## As at the coincidence interface of Cu(111) with N-terminated TiN(111), one solute atom per 0.66 nm², matched at 4:3 surface cells, rotated by 30°, TiN strained by -2.4% and -2.4%
r2SCAN results
remark: not checked against measurements; an idealized interface, with no sites tried inside the TiN
ΔE_seg (free surface) for a solute moving from a bulk Cu substitutional site onto the TiN fracture surface, negative if bound: -1.47 eV

## fcc Cu Σ13 (320)[001] symmetric tilt grain boundary containing Ta, one solute per 0.69 nm² of boundary area
r2SCAN results
remark: not checked against measurements
free surface segregation energy E_seg (bulk Cu substitutional reference, as-cleaved solute site, exothermic negative): 0.77 eV

## Al solute at the CSL-matched Cu(111)‖W(110) interface, 1 solute per 1.11 nm², 10:8 surface unit cell match, twist angle 5.3°, W strain -0.3% and -2.3%
r2SCAN results
remark: not checked against measurements; an idealized interface, with no sites tried inside the W; the conductor would break within itself first
segregation energy E_seg^surf for the W free surface exposed by fracture, measured from a substitutional bulk Cu site (< 0 if bound): 0.27 eV